Computed values

According to PBEsol, Co4GeSi (Pmc21, no. 26) (spin-polarized, FM) has an a-axis lattice constant of 3.726 angstrom, a cell length b of 7.078 angstrom, a length of lattice vector c of 4.896 angstrom, a volumetric mass density of 8.654 g cm⁻³ and a mean nearest-neighbor separation of 2.312 angstrom.
At the r2SCAN+rVV10 level, TaWS4 (P2/m, no. 10) shows a density of states within about 0.2 eV of the Fermi energy of 0.481 states/eV per atom.